Simulation summary

## Pb2CrO4(TeO3) in P21/c
HSE results
calculated energy gap: 3.23 eV